Simulation summary

Formula; Symmetry; Case; Method; Remark; Result
α-quartz silicon(IV) oxide; -; complex of tin on the silicon site and nitrogen on the oxygen site, lowest-energy configuration for each charge state; HSE06 hybrid DFT; not checked against measurements; Ω_rel at q = 0 15.5 Å3
o-hafnium(IV) oxide; Pca21; complex of yttrium on the hafnium site and yttrium on the hafnium site, lowest-energy configuration for each charge state; r2SCAN meta-GGA; not checked against measurements; "lowest principal elastic dipole moment at charge 0 (positive sign: defect expands the lattice) 18.7 eV; P2 (q = 0), elastic dipole tensor eigenvalue with P1 ≤ P2 ≤ P3 (positive for expansion) 28.4 eV; highest principal component of the elastic dipole tensor, P_max (charge state 0, positive for expansion of the host) 31.3 eV"